slab model of the tetragonal ZrO2 (001) surface (P42/nmc, free-standing, 6 cation layers), indexed on a 3.6 × 3.6 × 5.2 Å cell, with 1 × (O replaced by NH) on each face per 26 Å² cell by HSE06 on r2SCAN+rVV10 geometries (remark: not checked against measurements) => E_surf (mean of both faces, relative to the crystal and free NH3 and H2O at 0 K) 1.92 J/m^2, relative energy ΔE with the bulk m-phase (P21/c) and isolated NH3 and H2O at 0 K as reference states 612.4 meV per cation, energy of the parent bulk crystal relative to the bulk monoclinic (P21/c) phase 95.3 meV per cation, ΔE per O → NH substitution vs. the bare slab (NH3 in, H2O out, negative if favorable) 1.049 eV
freestanding (100)-oriented HfO2 thin film 8 cation layers thick, cut from the ferroelectric orthorhombic Pca2_1 phase, polar axis c, with 2 × (O replaced by 2 F) on each face per 25 Å² cell by r2SCAN on r2SCAN+rVV10 geometries (remark: not checked against measurements) => E_surf (mean of both faces, relative to the crystal and free HF and H2O at 0 K) -1.24 J/m^2, relative energy ΔE with the bulk m-phase (P21/c) and isolated HF and H2O at 0 K as reference states -182.0 meV per cation, energy of the parent bulk crystal relative to the bulk monoclinic (P21/c) phase 61.7 meV per cation, substitution energy per O replaced with 2 F, relative to the clean slab, with HF as reactant and H2O as by-product (negative if exothermic) -2.322 eV, absolute vacuum-level difference between the two surfaces 0.00 eV
a free-standing (010) film of 4 cation layers cut from antipolar orthorhombic (Pbca) Hf0.5Zr0.5O2, indexed on a 10.0 × 5.2 × 5.1 Å cell, Hf and Zr in alternate planes, bare by r2SCAN+rVV10 (remark: not checked against measurements) => E_surf (mean of both faces) 2.05 J/m^2, energy above the bulk monoclinic (P21/c) polymorph 832.7 meV per cation, energy of the parent bulk crystal relative to the bulk monoclinic (P21/c) phase 21.6 meV per cation, absolute vacuum-level difference between the two surfaces 0.01 eV